First-principles data

Crystal; Case; Method; Remark; Nearest Cu neighbor distance of the Mn solute [angstrom]; Nearest Al neighbor distance of the Mn solute [angstrom]; Mn solute charge from Bader analysis [e]; Hirshfeld magnetic moment of the Mn solute [μB]; Manganese solute atomic volume from Voronoi analysis [Å³]
Mn replacing Cu at the (101)[010] STGB in θ-CuAl₂; site of lowest segregation energy, one solute atom per 0.92 nm²; r²SCAN; a lower structure of the clean boundary exists; 2.40; 2.41; -2.08; 2.59; 12.3